oxygen vacancy (V_O) close to the interface between amorphous HfO₂ and amorphous SiO₂, 1.5 angstroms inside the SiO₂ (amorphous) from interface 1 / TASK (remark: one site in one model; shallow levels aren't counted; the carrier is trapped on other atoms nearby) / thermodynamically stable charge state with EF at the valence band maximum of amorphous HfO₂ 2 e / stable charge state at the CBM of amorphous HfO₂ -2 e